[DFT-r2SCAN] Fe3PdPt2 [Imma]: site-projected magnetic moment of Pd = 0.37 Bohr magnetons